[PBEsol on HSE06 geometries] HfZrO4 (hafnium zirconate) in Pc, complex of a F-on-O substitution and an Y-on-Zr substitution, ferroelectric orthorhombic phase with alternating (001) planes of Hf and Zr, q = +1, S = 1/2, at the O site neighboring 1 Hf and 2 Zr at 2.11 Å on average, near-C1 symmetry (remark: a lower, rearranged state exists): net spin on all the F atoms = 0.00 electrons, net spin on all the Hf atoms = -0.02 electrons, net spin on all the O atoms = 1.03 electrons, net spin on all the Y atoms = 0.00 electrons, net spin on all the Zr atoms = -0.01 electrons